Calculated properties

| formula | space group | functional | result | measured |
|---|---|---|---|---|
| orthorhombic InPO₄ (indium orthophosphate) | Pnma | hybrid DFT (HSE06) | theoretical direct gap E_g^dir 5.05 eV; theoretical fundamental gap including spin–orbit effects 4.87 eV | InPO4 (orthorhombic, Cmcm): band gap = 4.5 eV |
| C11H12F2O4 | C2 | r2SCAN+rVV10 | heat of formation -0.5 eV/atom | - |
| CuNiSe2 | Pc | DFT (r2SCAN) | average on-site plus induced spin moment μ_s per Ni 0.58 μ_B | - |
| Ga2O3 | R3m | DFT (r2SCAN) | valence-band separation E_v1 − E_v2 0.27 eV | - |
| orthorhombic Y₆Ru₂Al | Immm | DFT (r2SCAN) | distance between nearest ruthenium atoms 2.59 Å; NN Y–Ru separation 2.73 Å; NN Ru–Al separation 3.00 Å; NN Y–Al separation 3.12 Å | - |
| rhombohedral Zn₁₂InAl₆ | R3̄m | DFT (r2SCAN) | distance between nearest zinc atoms 2.50 Å; NN Zn–Al separation 2.62 Å; NN Zn–In separation 2.81 Å | - |
| monoclinic Sc₃Hf₄N₈ | C2/m | DFT (r2SCAN) | avg. Bader charge (Sc) 1.86 e; avg. Bader charge (Hf) 2.30 e; avg. Bader charge (N) -1.85 e | - |
| SrCuGe | Imm2 | DFT (r2SCAN) | average QTAIM atomic volume of Sr 18.5 Å³; average QTAIM atomic volume of Cu 20.1 Å³; average QTAIM atomic volume of Ge 26.7 Å³ | - |